{"formula": "CuAu-I ordered InGaAs2", "sg": "P-4m2", "case": "Be on Ga's site next to Te on As's site, In and Ga in alternate (001) planes (the real alloy is mostly random), charge 0, Cs symmetry, local vibrational mode: the 3rd highest of 3", "xc": "RPBE at r2SCAN's lattice", "harmonic wavenumber for a supercell of 64 lattice sites with single-k-point sampling [1/cm]": 401}
{"formula": "bare Mo(110)", "case": "band of the B-Cl stretch of Cl bonded to B and Mo (mixed with the symmetric Mo-B stretch of B bonded to two Cl and three Mo; one mode per cell) at the reacting site after the step BCl3 → BCl2* + Cl*, 1.1 nm² cell", "xc": "rev-vdW-DF2", "remark": "such values missed their lab check in r2SCAN+rVV10; the product may have lower forms", "harmonic vibrational wavenumber ν̃ [1/cm]": 637}
{"formula": "amorphous InGaZnO4 surface carrying 6.9 × 10¹⁴ OH/cm²", "case": "band of the Ga-O stretch of OH bonded to Ga (one mode per cell) at the reacting site before the step O-H* + O-SiH2(NHtBu)* → (O)2SiH2* + tBuNH2 (earlier: SiH2(NHtBu)2 binds at O-H and loses NHtBu as tBuNH2), 1.2 nm² surface cell", "xc": "r2SCAN+rVV10", "remark": "such values missed their lab check in r2SCAN+rVV10; one small patch, and a learned potential made the glass", "harmonic vibrational wavenumber ν̃ [1/cm]": 619}
{"formula": "β-Si3N4(0001) with 6.0 NH2 and 6.0 NH per nm²", "case": "band of the rock of NH2 bonded to Si (mixed with the wag of NH2 bonded to Hf and Si; the highest in wavenumber of 3 such; one mode per cell) at the reacting site after the step N-HfCl(NH2)2* + NH3 → N-Hf(NH2)3* + HCl (earlier: HfCl4 binds at N-H and loses Cl as HCl, then NH3 replaces the grafted group's Cl with NH2, releasing HCl (twice)), 1.5 nm² cell", "xc": "rev-vdW-DF2", "remark": "such values missed their lab check in r2SCAN+rVV10; the product may have lower forms", "harmonic vibrational wavenumber ν̃ [1/cm]": 957}
{"formula": "hydroxylated (101) face of α-cristobalite SiO2 with 4.9 OH nm⁻² present as single silanols", "case": "band of the bend of OH bonded to Si (mixed with the Si-O stretch of OH bonded to Si; motion of the slab's own bonds; the higher in wavenumber of 2 such; 2 modes per cell) at the reacting site before the step O-SiMe3* + AlMe3 → O-AlMe2* + SiMe4 (earlier: SiMe3(NMe2) binds at O-H and loses NMe2 as HNMe2), 1.6 nm² surface cell", "xc": "DFT (PBEsol)", "remark": "such values missed their lab check in r2SCAN+rVV10", "mean harmonic wavenumber weighted by IR intensity [1/cm]": 978}
{"formula": "amorphous HfO2 with 6.7 F per nm²", "case": "band of the antisymmetric Hf-F stretch of F bonded to two Hf (one mode per cell), 1.2 nm² cell", "xc": "DFT (PBEsol)", "remark": "such values missed their lab check in r2SCAN+rVV10; one small patch, and a learned potential made the glass", "harmonic vibrational wavenumber ν̃ [1/cm]": 377}
{"formula": "clean Ge(100)-p(2×2) with buckled dimers", "case": "band of the C-H stretch of CH3 bonded to N (the lower in wavenumber of 2 such; one mode per cell) at the reacting site after the step SiMe3(NMe2) → SiMe3* + NMe2*, 1.3 nm² surface cell", "xc": "DFT (PBEsol)", "remark": "the product may have lower forms", "harmonic vibrational wavenumber ν̃ [1/cm]": 2807}
{"formula": "slab of Si(001) with an otherwise unterminated 2×1 surface", "case": "band of the bend of SiH bonded to three Si (2 modes per cell) at the reacting site before the step Br* + H* → HBr(g) (at the two atoms of one dimer (Si-Br and Si-H)), 2.4 nm² surface cell", "xc": "r2SCAN+rVV10", "mean harmonic wavenumber weighted by IR intensity [1/cm]": 619, "harmonic vibrational frequency upon H-to-D isotopic substitution [1/cm]": 457}
{"formula": "Ru(0001), with a quarter layer of O in hcp hollows (2×2)", "case": "gain peak (mostly the C-H stretch of CH2 bonded to C and two Ru) in the infrared difference spectrum (after less before, reacting groups only, field normal to the surface, 20 cm-1 line width) of the step ZnEt2 → ZnEt* + Et*, 1.0 nm² cell", "xc": "r2SCAN+rVV10", "remark": "such values missed their lab check in r2SCAN+rVV10; the product may have lower forms", "harmonic vibrational wavenumber ν̃ [1/cm]": 2769}
{"formula": "alpha-Al2O3", "sg": "R-3c", "case": "C on Al's site next to La on Al's site, charge -1, C1 symmetry, local vibrational mode: the 2nd highest of 2, an asymmetric O-C-O stretch", "xc": "HSE06 at r2SCAN's lattice", "remark": "its lab check passed, but had no case like this", "ω_harm [1/cm]": 1107}
{"formula": "pristine Rh(111) slab", "case": "band of the bend of CH bonded to two C and Rh (mixed with the C-C stretch of CH bonded to two C and Rh; the 3rd highest in wavenumber of 6 such; 2 modes per cell) at the reacting site after the step RuCp2 → Ru(C5H5)* + C5H5*, 1.0 nm² surface cell", "xc": "r2SCAN+rVV10", "remark": "such values missed their lab check in r2SCAN+rVV10; the product may have lower forms", "mean harmonic wavenumber weighted by IR intensity [1/cm]": 1050, "harmonic vibrational frequency upon H-to-D isotopic substitution [1/cm]": 745}
{"formula": "hydroxylated m-ZrO2(-111) (4.5 μ-OH per nm²)", "case": "band of the O-H stretch of hydrogen-bonded OH bonded to two Zr (one mode per cell) at the reacting site after the step O-H* + HfCl4 → O-HfCl3* + HCl, 1.3 nm² surface cell", "xc": "DFT (PBEsol)", "remark": "such values missed their lab check in r2SCAN+rVV10; the product may have lower forms", "harmonic vibrational wavenumber ν̃ [1/cm]": 3483}